low-density non-crystalline InGaZnO₄ (mass density 4.75 g/cm³), O atom (bonded to 2 In, 1 Ga and 1 Zn at 1.88 to 2.25 Å), undefected host, quenched structure no. 7 by r2SCAN (remark: such values missed their lab check; a learned potential made the glass) → ¹⁷O NMR quadrupolar coupling parameter C_Q -2.05 MHz, ηQ 0.63